* CCHCHCH(C)O(ads) → CCHCHCHO(ads) + C(ads) on Ru(10$\bar{1}$1): harmonic transition-state theory on RPBE//rev-vdW-DF2 log₁₀ of the forward rate constant k$_f$ (s⁻¹) at 200 °C 7.0, log₁₀ of the forward rate constant k$_f$ (s⁻¹) at 300 °C 8.1, log₁₀ of the forward rate constant k$_f$ (s⁻¹) at 400 °C 8.8, log₁₀(k_−1/s⁻¹), reverse step, per site with θ = 1 for each reacting adsorbate, T = 300 °C -1.9
* the reaction NH3* → NH2* + H* on Rh(111) precovered with 6.0 NH per nm², 1.01 nm² cell: harmonic transition-state theory on r2SCAN+rVV10//rev-vdW-DF2 (remark: the same calculation in rev-vdW-DF2 missed its lab check on clean surfaces' barriers; the slab's lower magnetic state isn't used) log₁₀ of the forward rate constant k$_f$ (s⁻¹) at 200 °C 1.2, log₁₀ of the forward rate constant k$_f$ (s⁻¹) at 300 °C 3.2, log₁₀ of the forward rate constant k$_f$ (s⁻¹) at 400 °C 4.7, log₁₀(k_−1/s⁻¹), reverse step, per site with θ = 1 for each reacting adsorbate, T = 300 °C 4.5, base-10 logarithm of the reaction probability per incident gas molecule at 300 °C, if not blocked by the layer -5.6
* CH$_2$CHCCH$_2$ + O → CH$_2$CHCCH + OH reaction with all species adsorbed on Mo(110): harmonic transition-state theory on r2SCAN+rVV10//rev-vdW-DF2 (remark: the same calculation in rev-vdW-DF2 missed its lab check on barriers; a lower path, on which other bonds change too, may exist) log₁₀(k$_1$/s⁻¹), forward step, per site with θ = 1 for each adsorbed reactant, T = 200 °C -2.3, log₁₀(k$_1$/s⁻¹), forward step, per site with θ = 1 for each adsorbed reactant, T = 300 °C 0.5, log₁₀(k$_1$/s⁻¹), forward step, per site with θ = 1 for each adsorbed reactant, T = 400 °C 2.4, log₁₀(k_−1/s⁻¹), reverse step, per site with θ = 1 for each reacting adsorbate, T = 300 °C 3.5
* C$_2$H$_4$* ⟶ 2 CH$_2$* on tetragonal MoSi$_2$(112) with Si termination: harmonic transition-state theory on RPBE//rev-vdW-DF2 log₁₀ of the forward rate constant k$_f$ (s⁻¹) at 200 °C -3.8, log₁₀ of the forward rate constant k$_f$ (s⁻¹) at 300 °C -0.8, log₁₀ of the forward rate constant k$_f$ (s⁻¹) at 400 °C 1.3, log₁₀(k_−1/s⁻¹), reverse step, per site with θ = 1 for each reacting adsorbate, T = 300 °C 0.7, common logarithm of the reaction probability per molecule striking the surface from the gas at 300 °C -12.2
* SiHI* → SiH* + I* on the Si-terminated Mo$_3$Si(110) surface: harmonic transition-state theory on RPBE//rev-vdW-DF2 log₁₀ of the forward rate constant k$_f$ (s⁻¹) at 200 °C 12.0, log₁₀ of the forward rate constant k$_f$ (s⁻¹) at 300 °C 12.1, log₁₀ of the forward rate constant k$_f$ (s⁻¹) at 400 °C 12.2, log₁₀(k_−1/s⁻¹), reverse step, per site with θ = 1 for each reacting adsorbate, T = 300 °C 10.4
* H transfer from adsorbed CH$_3$OH to adsorbed acac, giving Hacac* + CH$_3$O*, on Ni(111), Hacac: acetylacetone (enol), acac: acetylacetonate: harmonic transition-state theory on optB88-vdW//rev-vdW-DF2 (remark: the same calculation in rev-vdW-DF2 missed its lab check on barriers) log₁₀(k$_1$/s⁻¹), forward step, per site with θ = 1 for each adsorbed reactant, T = 200 °C 11.6, log₁₀(k$_1$/s⁻¹), forward step, per site with θ = 1 for each adsorbed reactant, T = 300 °C 11.6, log₁₀(k$_1$/s⁻¹), forward step, per site with θ = 1 for each adsorbed reactant, T = 400 °C 11.7, log₁₀(k_−1/s⁻¹), reverse step, per site with θ = 1 for each reacting adsorbate, T = 300 °C 11.3
* CH$_2$NH$_2$* dissociation into CHNH$_2$* + H* on ScSi(010) (Sc/Si termination, c < a < b setting): harmonic transition-state theory on optB88-vdW//rev-vdW-DF2 (remark: the same calculation in rev-vdW-DF2 missed its lab check on barriers) log₁₀ of the forward rate constant k$_f$ (s⁻¹) at 200 °C -2.3, log₁₀ of the forward rate constant k$_f$ (s⁻¹) at 300 °C 0.4, log₁₀ of the forward rate constant k$_f$ (s⁻¹) at 400 °C 2.3, log₁₀(k_−1/s⁻¹), reverse step, per site with θ = 1 for each reacting adsorbate, T = 300 °C 5.5
* reaction AlH(N(CH3)2)2* → AlH(N(CH3)2)* + N(CH3)2* on Al-terminated γ-TiAl(110): harmonic transition-state theory on optB88-vdW//rev-vdW-DF2 (remark: the same calculation in rev-vdW-DF2 missed its lab check on barriers) log₁₀ of the forward rate constant k$_f$ (s⁻¹) at 200 °C 3.7, log₁₀ of the forward rate constant k$_f$ (s⁻¹) at 300 °C 5.5, log₁₀ of the forward rate constant k$_f$ (s⁻¹) at 400 °C 6.8, log₁₀(k_−1/s⁻¹), reverse step, per site with θ = 1 for each reacting adsorbate, T = 300 °C 7.4, common logarithm of the reaction probability per molecule striking the surface from the gas at 300 °C 0.0
* reaction Ir(hfac)* → Ir* + hfac* on Ir(111), hfac: hexafluoroacetylacetonate: harmonic transition-state theory on rev-vdW-DF2 (remark: this method missed its lab check on barriers; the barrier may be too low, as DFT didn't follow the whole path; DFT didn't follow the whole path) log₁₀ of the forward rate constant k$_f$ (s⁻¹) at 200 °C -1.1, log₁₀ of the forward rate constant k$_f$ (s⁻¹) at 300 °C 1.4, log₁₀ of the forward rate constant k$_f$ (s⁻¹) at 400 °C 3.2, log₁₀(k_−1/s⁻¹), reverse step, per site with θ = 1 for each reacting adsorbate, T = 300 °C 6.4
* elementary step Al(CH₃)₂* + TiI₄* → Al(CH₃)₂I* + TiI₃* on Al-terminated Al₃Ti(110): harmonic transition-state theory on r2SCAN+rVV10//rev-vdW-DF2 (remark: the same calculation in rev-vdW-DF2 missed its lab check on barriers; may include the slab's own magnetism; the saddle is only one stage's, and another may be higher; DFT didn't follow the whole path; further bonds break past the saddle) log₁₀(k$_1$/s⁻¹), forward step, per site with θ = 1 for each adsorbed reactant, T = 200 °C 9.9, log₁₀(k$_1$/s⁻¹), forward step, per site with θ = 1 for each adsorbed reactant, T = 300 °C 10.2, log₁₀(k$_1$/s⁻¹), forward step, per site with θ = 1 for each adsorbed reactant, T = 400 °C 10.5
* CH$_2$CHC* decomposition to CHCHC* + H* on the Si termination of C49-TiSi$_2$(021) in the a < c < b cell setting: harmonic transition-state theory on optB88-vdW//rev-vdW-DF2 (remark: the same calculation in rev-vdW-DF2 missed its lab check on barriers) log₁₀ of the forward rate constant k$_f$ (s⁻¹) at 200 °C 3.7, log₁₀ of the forward rate constant k$_f$ (s⁻¹) at 300 °C 5.4, log₁₀ of the forward rate constant k$_f$ (s⁻¹) at 400 °C 6.5, log₁₀(k_−1/s⁻¹), reverse step, per site with θ = 1 for each reacting adsorbate, T = 300 °C 2.7
* the reaction Ti(N(CH3)2)3(NH3)(Cp)* → Ti(N(CH3)2)2(NH3)(Cp)* + N(CH3)2* on N/Ti-terminated TiN(100): harmonic transition-state theory on r2SCAN+rVV10//rev-vdW-DF2 (remark: the same calculation in rev-vdW-DF2 missed its lab check on barriers; only an estimate, as no saddle converged) log₁₀ of the forward rate constant k$_f$ (s⁻¹) at 200 °C 0.0, log₁₀ of the forward rate constant k$_f$ (s⁻¹) at 300 °C 2.4, log₁₀ of the forward rate constant k$_f$ (s⁻¹) at 400 °C 4.1, log₁₀(k_−1/s⁻¹), reverse step, per site with θ = 1 for each reacting adsorbate, T = 300 °C -3.5
* SiCl$_3$CH$_2$CHCH$_2$* → CH$_2$CHCH$_2$* + SiCl$_3$* on Si-terminated CoSi$_2$(111): harmonic transition-state theory on optB88-vdW//rev-vdW-DF2 (remark: the same calculation in rev-vdW-DF2 missed its lab check on barriers) log₁₀ of the forward rate constant k$_f$ (s⁻¹) at 200 °C -1.5, log₁₀ of the forward rate constant k$_f$ (s⁻¹) at 300 °C 1.2, log₁₀ of the forward rate constant k$_f$ (s⁻¹) at 400 °C 3.1, log₁₀(k_−1/s⁻¹), reverse step, per site with θ = 1 for each reacting adsorbate, T = 300 °C -4.6, common logarithm of the reaction probability per molecule striking the surface from the gas at 300 °C -12.1
* reaction Co(iPr-amd)2* → Co(iPr-amd)* + iPr-amd* on Al/Co-terminated CoAl(110), iPr-amd: N,N'-diisopropylacetamidinate: harmonic transition-state theory on optB88-vdW//rev-vdW-DF2 (remark: the same calculation in rev-vdW-DF2 missed its lab check on barriers; the program warned about an electronic state; the saddle has no imaginary mode on a rigid slab; DFT didn't follow the whole path) log₁₀ of the forward rate constant k$_f$ (s⁻¹) at 200 °C 2.1, log₁₀ of the forward rate constant k$_f$ (s⁻¹) at 300 °C 3.5, log₁₀ of the forward rate constant k$_f$ (s⁻¹) at 400 °C 4.5, log₁₀(k_−1/s⁻¹), reverse step, per site with θ = 1 for each reacting adsorbate, T = 300 °C -4.5
* the reaction Co(CH2CHCH)* → Co* + CH2CHCH* on Co(0001): harmonic transition-state theory on RPBE//rev-vdW-DF2 (remark: the saddle has no imaginary mode on a rigid slab) log₁₀ of the forward rate constant k$_f$ (s⁻¹) at 200 °C 11.6, log₁₀ of the forward rate constant k$_f$ (s⁻¹) at 300 °C 11.8, log₁₀ of the forward rate constant k$_f$ (s⁻¹) at 400 °C 11.9, log₁₀(k_−1/s⁻¹), reverse step, per site with θ = 1 for each reacting adsorbate, T = 300 °C 10.9
* reaction Ni(dmap)2* → Ni(CH3N(CH2)CH2CH(CH3)O)(dmap)* + H* on Ni-terminated δ-Ni2Si(100) (axes b < a < c), dmap: 1-dimethylamino-2-propoxide: harmonic transition-state theory on r2SCAN+rVV10//rev-vdW-DF2 (remark: the same calculation in rev-vdW-DF2 missed its lab check on barriers) log₁₀ of the forward rate constant k$_f$ (s⁻¹) at 200 °C 1.4, log₁₀ of the forward rate constant k$_f$ (s⁻¹) at 300 °C 3.4, log₁₀ of the forward rate constant k$_f$ (s⁻¹) at 400 °C 4.8, log₁₀(k_−1/s⁻¹), reverse step, per site with θ = 1 for each reacting adsorbate, T = 300 °C -2.1, common logarithm of the reaction probability per molecule striking the surface from the gas at 300 °C 0.0
* reaction Al(C2H5)(Cp)* → Al(C2H5)* + (Cp)* on Al-terminated Al3Ta(110): harmonic transition-state theory on optB88-vdW//rev-vdW-DF2 (remark: the same calculation in rev-vdW-DF2 missed its lab check on barriers; the saddle has no imaginary mode on a rigid slab) log₁₀ of the forward rate constant k$_f$ (s⁻¹) at 200 °C 9.8, log₁₀ of the forward rate constant k$_f$ (s⁻¹) at 300 °C 10.3, log₁₀ of the forward rate constant k$_f$ (s⁻¹) at 400 °C 10.6, log₁₀(k_−1/s⁻¹), reverse step, per site with θ = 1 for each reacting adsorbate, T = 300 °C 10.2
* the reaction Ta(NH2)I3* → Ta(NH2)I2* + I* on N-terminated ε-TaN(10-11): harmonic transition-state theory on rev-vdW-DF2 (remark: this method missed its lab check on barriers; further bonds break past the saddle) log₁₀ of the forward rate constant k$_f$ (s⁻¹) at 200 °C 12.0, log₁₀ of the forward rate constant k$_f$ (s⁻¹) at 300 °C 12.0, log₁₀ of the forward rate constant k$_f$ (s⁻¹) at 400 °C 12.1, log₁₀(k_−1/s⁻¹), reverse step, per site with θ = 1 for each reacting adsorbate, T = 300 °C 7.3
* reaction Ru(C6H6)(chd)* → Ru(C6H6)* + chd* on Al-terminated RuAl(100), chd: 1,3-cyclohexadiene: harmonic transition-state theory on rev-vdW-DF2 (remark: this method missed its lab check on barriers; a lower path, on which other bonds change too, may exist; a much lower path may exist; no saddle, and the path may rise further) log₁₀ of the forward rate constant k$_f$ (s⁻¹) at 200 °C -20.8, log₁₀ of the forward rate constant k$_f$ (s⁻¹) at 300 °C -15.0, log₁₀ of the forward rate constant k$_f$ (s⁻¹) at 400 °C -10.9, log₁₀(k_−1/s⁻¹), reverse step, per site with θ = 1 for each reacting adsorbate, T = 300 °C -38.6, common logarithm of the reaction probability per molecule striking the surface from the gas at 300 °C -27.2
* CH$_3$N* → CH$_2$N* + H* on the Si-terminated NiSi$_2$(111) surface: harmonic transition-state theory on optB88-vdW//rev-vdW-DF2 (remark: the same calculation in rev-vdW-DF2 missed its lab check on barriers) log₁₀ of the forward rate constant k$_f$ (s⁻¹) at 200 °C 8.2, log₁₀ of the forward rate constant k$_f$ (s⁻¹) at 300 °C 9.0, log₁₀ of the forward rate constant k$_f$ (s⁻¹) at 400 °C 9.7, log₁₀(k_−1/s⁻¹), reverse step, per site with θ = 1 for each reacting adsorbate, T = 300 °C 7.0
* the reaction CH3CH* → CH3C* + H* on Si-terminated HfSi(210) (axes b < c < a): harmonic transition-state theory on optB88-vdW//rev-vdW-DF2 (remark: the same calculation in rev-vdW-DF2 missed its lab check on barriers) log₁₀ of the forward rate constant k$_f$ (s⁻¹) at 200 °C 3.0, log₁₀ of the forward rate constant k$_f$ (s⁻¹) at 300 °C 4.8, log₁₀ of the forward rate constant k$_f$ (s⁻¹) at 400 °C 6.0, log₁₀(k_−1/s⁻¹), reverse step, per site with θ = 1 for each reacting adsorbate, T = 300 °C 7.0
* reaction W((CH3)3CN)(N(CH3)2)* → W((CH3)3CN)* + N(CH3)2* on Si-terminated tetragonal WSi2(112): harmonic transition-state theory on rev-vdW-DF2 (remark: this method missed its lab check on barriers) log₁₀ of the forward rate constant k$_f$ (s⁻¹) at 200 °C 8.0, log₁₀ of the forward rate constant k$_f$ (s⁻¹) at 300 °C 9.0, log₁₀ of the forward rate constant k$_f$ (s⁻¹) at 400 °C 9.7, log₁₀(k_−1/s⁻¹), reverse step, per site with θ = 1 for each reacting adsorbate, T = 300 °C 7.4
* reaction SiH2Cl2* → SiHCl2* + H* on Si-terminated ZrSi2(021) (axes c < a < b): harmonic transition-state theory on optB88-vdW//rev-vdW-DF2 (remark: the same calculation in rev-vdW-DF2 missed its lab check on barriers) log₁₀ of the forward rate constant k$_f$ (s⁻¹) at 200 °C 11.2, log₁₀ of the forward rate constant k$_f$ (s⁻¹) at 300 °C 11.4, log₁₀ of the forward rate constant k$_f$ (s⁻¹) at 400 °C 11.5, log₁₀(k_−1/s⁻¹), reverse step, per site with θ = 1 for each reacting adsorbate, T = 300 °C 1.6, common logarithm of the reaction probability per molecule striking the surface from the gas at 300 °C -0.8
* dissociation of adsorbed AlCl₂F into adsorbed AlCl₂ and F on the Al/Rh-terminated RhAl(110) surface: harmonic transition-state theory on r2SCAN+rVV10//rev-vdW-DF2 (remark: the same calculation in rev-vdW-DF2 missed its lab check on barriers) log₁₀ of the forward rate constant k$_f$ (s⁻¹) at 200 °C 4.2, log₁₀ of the forward rate constant k$_f$ (s⁻¹) at 300 °C 5.8, log₁₀ of the forward rate constant k$_f$ (s⁻¹) at 400 °C 7.0, log₁₀(k_−1/s⁻¹), reverse step, per site with θ = 1 for each reacting adsorbate, T = 300 °C 10.9, common logarithm of the reaction probability per molecule striking the surface from the gas at 300 °C 0.0